First-principles data

Ti4Mo3Rh (Pmmm) | DFT-r2SCAN | electron occupation of the 3d subshell per titanium atom 2.8 | centre of gravity of the occupied Ti 3d states with respect to the Fermi energy -1.62 eV | electron occupation of the 4d subshell per molybdenum atom 5.5 | centre of gravity of the occupied Mo 4d states with respect to the Fermi energy -1.72 eV | electron occupation of the 4d subshell per rhodium atom 8.3 | centre of gravity of the occupied Rh 4d states with respect to the Fermi energy -3.16 eV
Mg2Ag5Al3 (C2/m) | DFT-r2SCAN | electron occupation of the 4d subshell per silver atom 9.8 | centre of gravity of the occupied Ag 4d states with respect to the Fermi energy -5.63 eV | electron occupation of the 3p subshell per aluminum atom 2.8 | centre of gravity of the occupied Al 3p states with respect to the Fermi energy -3.41 eV
Bi$_2$Te$_2$S (#160) | r2SCAN+rVV10 | electron occupation of the 6s subshell per bismuth atom 2.0 | DOS-weighted average of E − E$_{VBM}$ over occupied Bi 6s states -10.60 eV | electron occupation of the 6p subshell per bismuth atom 2.5 | electron occupation of the 5s subshell per tellurium atom 1.9 | DOS-weighted average of E − E$_{VBM}$ over occupied Te 5s states -10.62 eV | electron occupation of the 5p subshell per tellurium atom 4.3
Pt$_{12}$Cu$_3$Ga (#123) | DFT-r2SCAN | electron occupation of the 5d subshell per platinum atom 9.0 | centre of gravity of the occupied Pt 5d states with respect to the Fermi energy -3.46 eV | electron occupation of the 3d subshell per copper atom 9.7 | centre of gravity of the occupied Cu 3d states with respect to the Fermi energy -2.34 eV | electron occupation of the 4s subshell per gallium atom 1.2 | centre of gravity of the occupied Ga 4s states with respect to the Fermi energy -7.40 eV
Bi2Ge3S6 (R3m) | r2SCAN+rVV10 | electron occupation of the 3p subshell per sulfur atom 4.5 | centre of gravity of the occupied S 3p states with respect to the Fermi energy -3.87 eV
La8RhGa2 (C2/m) | DFT-r2SCAN | electron occupation of the 4s subshell per gallium atom 1.2 | centre of gravity of the occupied Ga 4s states with respect to the Fermi energy -5.87 eV | electron occupation of the 4p subshell per gallium atom 2.1 | centre of gravity of the occupied Ga 4p states with respect to the Fermi energy -1.37 eV
RhAuZn2 (P4/mmm) | DFT-r2SCAN | electron occupation of the 4d subshell per rhodium atom 8.8 | centre of gravity of the occupied Rh 4d states with respect to the Fermi energy -2.40 eV | electron occupation of the 5d subshell per gold atom 9.8 | centre of gravity of the occupied Au 5d states with respect to the Fermi energy -5.26 eV | electron occupation of the 3d subshell per zinc atom 10 | centre of gravity of the occupied Zn 3d states with respect to the Fermi energy -7.52 eV
CoPaUS$_4$ (#2) | DFT-r2SCAN | electron occupation of the 5f subshell per uranium atom 3.1 | DOS-weighted average of E − E$_{VBM}$ over occupied U 5f states -0.68 eV | electron occupation of the 3p subshell per sulfur atom 4.4 | DOS-weighted average of E − E$_{VBM}$ over occupied S 3p states -4.31 eV
yttria (Y$_2$O$_3$) (#11) | DFT-r2SCAN | electron occupation of the 4d subshell per yttrium atom 1.2 | DOS-weighted average of E − E$_{VBM}$ over occupied Y 4d states -2.33 eV | electron occupation of the 2p subshell per oxygen atom 4.9 | DOS-weighted average of E − E$_{VBM}$ over occupied O 2p states -1.75 eV
Rb$_3$H$_6$TeO$_6$Cl$_3$ (#167) | DFT-r2SCAN | electron occupation of the 5p subshell per tellurium atom 1.4 | DOS-weighted average of E − E$_{VBM}$ over occupied Te 5p states -6.00 eV | electron occupation of the 3p subshell per chlorine atom 5.7 | DOS-weighted average of E − E$_{VBM}$ over occupied Cl 3p states -0.24 eV | electron occupation of the 2p subshell per oxygen atom 5.0 | DOS-weighted average of E − E$_{VBM}$ over occupied O 2p states -2.77 eV
Ti$_3$Pd$_4$As$_4$ (#6) | DFT-r2SCAN | electron occupation of the 4p subshell per arsenic atom 3.8 | centre of gravity of the occupied As 4p states with respect to the Fermi energy -4.18 eV
C$_{16}$H$_{17}$N$_5$O$_2$ (#9) | r2SCAN+rVV10 | electron occupation of the 2p subshell per carbon atom 2.7 | DOS-weighted average of E − E$_{VBM}$ over occupied C 2p states -4.48 eV | electron occupation of the 1s subshell per hydrogen atom 0.6 | DOS-weighted average of E − E$_{VBM}$ over occupied H 1s states -4.93 eV | electron occupation of the 2p subshell per oxygen atom 4.6 | DOS-weighted average of E − E$_{VBM}$ over occupied O 2p states -3.00 eV
LaCo$_3$Zn$_2$ (#191) | DFT-r2SCAN | electron occupation of the 3d subshell per zinc atom 9.9 | centre of gravity of the occupied Zn 3d states with respect to the Fermi energy -7.61 eV
orthorhombic MnNiGe (#62) | DFT-r2SCAN | electron occupation of the 4p subshell per germanium atom 3.4 | centre of gravity of the occupied Ge 4p states with respect to the Fermi energy -4.17 eV
Hf$_4$FeRu$_3$ (#47) | DFT-r2SCAN | electron occupation of the 5d subshell per hafnium atom 2.9 | centre of gravity of the occupied Hf 5d states with respect to the Fermi energy -2.89 eV | electron occupation of the 3d subshell per iron atom 6.9 | centre of gravity of the occupied Fe 3d states with respect to the Fermi energy -1.70 eV | electron occupation of the 4d subshell per ruthenium atom 7.4 | centre of gravity of the occupied Ru 4d states with respect to the Fermi energy -2.88 eV
FrNpSe$_2$ (#194) | r2SCAN+rVV10 | electron occupation of the 6d subshell per neptunium atom 1.9 | electron occupation of the 5f subshell per neptunium atom 4.2 | DOS-weighted average of E − E$_{VBM}$ over occupied Np 5f states -0.67 eV | electron occupation of the 4p subshell per selenium atom 4.8 | DOS-weighted average of E − E$_{VBM}$ over occupied Se 4p states -2.80 eV